{"compound": "PbTl2GeTe2", "system": "sheet, +2.4% uniaxial strain along a shortest lattice vector, other dimensions held", "method": "DFT-PBEsol", "E_strain [meV atom⁻¹]": 2.685, "2D uniaxial stress σ (positive in tension) [N/m]": 1.379}
{"compound": "rock salt LiCl", "space_group": "Fm-3m, #225", "system": "biaxially strained by +2% in the (110) plane, cell otherwise fixed", "method": "PET-OMAD-S (machine-learned potential)", "E_strain [meV atom⁻¹]": 3.144, "mean in-plane stress (negative in compression) [GPa]": 1.494}
{"compound": "MgZnO2", "space_group": "P3m1", "system": "+3% biaxial strain in the (0001) plane, other dimensions held", "method": "SevenNet-0 (machine-learned potential)", "E_strain [meV atom⁻¹]": 18.87, "mean in-plane stress (negative in compression) [GPa]": 7.699}
{"compound": "B20 RhSn", "system": "+1% strain along the [110] axis, no transverse cell relaxation", "method": "DFT-PBEsol", "E_strain [meV atom⁻¹]": 1.144, "uniaxial normal stress (compression negative) [GPa]": 2.006}
{"compound": "Pb2MgS2Se", "space_group": "P-3m1", "system": "+3% biaxial strain in the (0001) plane, other dimensions held", "method": "SevenNet-l3i5 (machine-learned potential)", "E_strain [meV atom⁻¹]": 16.07, "mean in-plane stress (negative in compression) [GPa]": 3.248}
{"compound": "polarite (BiPd)", "system": "biaxially strained by +1% in the (001) plane, cell otherwise fixed", "method": "PET-OMAD-S (machine-learned potential)", "E_strain [meV atom⁻¹]": 2.643, "mean in-plane stress (negative in compression) [GPa]": 1.984}
{"compound": "Li2InSb (lithium indium antimonide)", "space_group": "P4/mmm, #123", "system": "biaxially strained by +2.4% in the (001) plane, cell otherwise fixed", "method": "PET-OMat-S (machine-learned potential)", "E_strain [meV atom⁻¹]": 5.990, "mean in-plane stress (negative in compression) [GPa]": 1.661}
{"compound": "ordered ZnSe0.5Te0.5", "space_group": "P3m1, #156", "system": "+2% biaxial strain parallel to (0001)", "method": "DFT-PBEsol", "E_strain [meV atom⁻¹]": 6.249, "mean in-plane stress (negative in compression) [GPa]": 2.157}
{"compound": "ordered GeS0.2Te0.8", "space_group": "Cm, #8", "system": "+2.4% biaxial strain parallel to (001)", "method": "PET-OMAD-S (machine-learned potential)", "E_strain [meV atom⁻¹]": 5.024, "mean in-plane stress (negative in compression) [GPa]": 1.322}
{"compound": "InCrO3 (indium chromium oxide)", "space_group": "R3c, #161", "system": "+2% biaxial strain parallel to (11-20)", "method": "PET-OMat-S (machine-learned potential)", "E_strain [meV atom⁻¹]": 7.542, "mean in-plane stress (negative in compression) [GPa]": 5.031}
{"compound": "protoenstatite (MgSiO3)", "system": "biaxially strained by -4.5% in the (010) plane, cell otherwise fixed", "method": "rigid-ion Morse (force field)", "E_strain [meV atom⁻¹]": 44.66, "mean in-plane stress (negative in compression) [GPa]": -16.15}
{"compound": "Sb8Se3Te", "space_group": "P3m1", "system": "-1.2% biaxial strain in the (0001) plane", "method": "DFT (r2SCAN)", "E_strain [meV atom⁻¹]": 1.597, "mean in-plane stress (negative in compression) [GPa]": -0.843}
{"compound": "ordered Sn0.125Ge0.125Si0.75", "space_group": "Pm, #6", "system": "+1.5% uniaxial deformation along [010]", "method": "GFN1-xTB (tight binding)", "E_strain [meV atom⁻¹]": 1.631, "uniaxial normal stress (compression negative) [GPa]": 1.448}
{"compound": "bromellite (BeO)", "system": "+2% uniaxial deformation along [11-20]", "method": "DFT-PBE", "E_strain [meV atom⁻¹]": 3.045, "uniaxial normal stress (compression negative) [GPa]": 7.317}
{"compound": "Ga3Al3As5Sb", "space_group": "Cm, #8", "system": "+2% biaxial strain parallel to (001)", "method": "MACE-MPA-0+D3(BJ) (machine-learned potential)", "E_strain [meV atom⁻¹]": 8.609, "mean in-plane stress (negative in compression) [GPa]": 2.816}
{"compound": "CaB6 (calcium boride)", "space_group": "Pm-3m, #221", "system": "-0.75% uniaxial deformation along [001]", "method": "AM05", "E_strain [meV atom⁻¹]": 1.199, "uniaxial normal stress (compression negative) [GPa]": -3.410}
{"compound": "ordered W0.5Mo0.5Ru3", "space_group": "P-6m2, #187", "system": "-0.75% uniaxial deformation along [1-100]", "method": "PET-OMAD-S (machine-learned potential)", "E_strain [meV atom⁻¹]": 0.846, "uniaxial normal stress (compression negative) [GPa]": -2.699}
{"compound": "PbPS3", "system": "2D form, +2% in-plane biaxial strain", "method": "DFT-PBE", "E_strain [meV atom⁻¹]": 3.551, "average in-plane stress (tensile positive) [N/m]": 0.758}
{"compound": "YSc2N3", "space_group": "P-3m1", "system": "+2% biaxial strain in the (10-10) plane, other dimensions held", "method": "CHGNet 0.3.0 (machine-learned potential)", "E_strain [meV atom⁻¹]": 11.82, "mean in-plane stress (negative in compression) [GPa]": 7.538}
{"compound": "C", "space_group": "Fd-3m, #227", "system": "+3% biaxial strain parallel to (110)", "method": "PBEsol+D3(BJ)", "E_strain [meV atom⁻¹]": 36.18, "mean in-plane stress (negative in compression) [GPa]": 33.83}
{"compound": "BaSrHf2O6", "space_group": "Fm-3m", "system": "-3.6% biaxial strain in the (001) plane, other dimensions held", "method": "DFT-PBE", "E_strain [meV atom⁻¹]": 55.45, "mean in-plane stress (negative in compression) [GPa]": -18.34}
{"compound": "ZrPtS4", "space_group": "P2/m", "system": "-1% biaxial strain in the (100) plane", "method": "DFT (LDA)", "E_strain [meV atom⁻¹]": 1.835, "mean in-plane stress (negative in compression) [GPa]": -1.608}
{"compound": "ordered PtGe0.125Si0.875", "space_group": "Pm, #6", "system": "-2.25% biaxial strain parallel to (010)", "method": "DFT (r2SCAN)", "remark": "doubtful", "E_strain [meV atom⁻¹]": 11.96}
{"compound": "ordered Hg0.5Zn0.5S", "space_group": "Cm, #8", "system": "-1.5% biaxial strain parallel to (010)", "method": "DFT-PBEsol", "E_strain [meV atom⁻¹]": 3.317, "mean in-plane stress (negative in compression) [GPa]": -1.490}
{"compound": "MgZn2O3 (magnesium zinc oxide)", "space_group": "Imm2, #44", "system": "+3% biaxial strain parallel to (001)", "method": "rigid-ion Morse (force field)", "E_strain [meV atom⁻¹]": 3.850, "mean in-plane stress (negative in compression) [GPa]": 1.550}
{"compound": "GeSc2SeTe3", "space_group": "Imm2", "system": "-1.6% uniaxial strain along [010]", "method": "DFT-PBEsol", "E_strain [meV atom⁻¹]": 3.385, "uniaxial normal stress (compression negative) [GPa]": -2.421}
{"compound": "TaNbV intermetallic", "space_group": "Imma, #74", "system": "-2.25% biaxial strain parallel to (001)", "method": "DFT-PBE", "E_strain [meV atom⁻¹]": 15.13, "mean in-plane stress (negative in compression) [GPa]": -6.344}
{"compound": "Ag2S (silver sulfide)", "space_group": "Cmcm, #63", "system": "+3% uniaxial deformation along [100]", "method": "DFT-PBEsol", "E_strain [meV atom⁻¹]": 2.882, "uniaxial normal stress (compression negative) [GPa]": 1.675}
{"compound": "TiCo6Ge6 (titanium cobalt germanide)", "space_group": "P6/mmm, #191", "system": "-3.6% biaxial strain parallel to (11-20)", "method": "DFT-PBEsol", "remark": "doubtful", "E_strain [meV atom⁻¹]": 48.70}
{"compound": "Ni6GaSi (nickel gallium silicide)", "space_group": "P4/mmm, #123", "system": "+2% uniaxial deformation along [110]", "method": "SevenNet-l3i5 (machine-learned potential)", "E_strain [meV atom⁻¹]": 2.557, "uniaxial normal stress (compression negative) [GPa]": 3.565}
{"compound": "MoReS4 (molybdenum rhenium sulfide)", "system": "2D form, uniaxial ε = +1% along the shortest lattice translation", "method": "MACE-MPA-0 (machine-learned potential)", "E_strain [meV atom⁻¹]": 0.937, "2D uniaxial stress σ (positive in tension) [N/m]": 0.988}
{"compound": "Mg6CuSn intermetallic", "space_group": "Amm2, #38", "system": "biaxially strained by +3% in the (001) plane, cell otherwise fixed", "method": "CHGNet 0.3.0 (machine-learned potential)", "E_strain [meV atom⁻¹]": 8.588, "mean in-plane stress (negative in compression) [GPa]": 2.078}